First-principles data

Crystal & Symmetry & Case & Functional & Remark & Shortest Ga–O bond length at peak stress among bonds present in the unstrained crystal [Å] & Maximum Ga–O bond length at peak stress (bonds as defined in the unstrained crystal) [Å] \\
\hline
gallium oxide Ga2O3 & C2/m & β-Ga2O3 structure, b < c < a, β = 104°, uniaxial compression along [001], all other stress components relaxed & r²SCAN & past the first instability in r2SCAN & 1.8 & 2.21 \\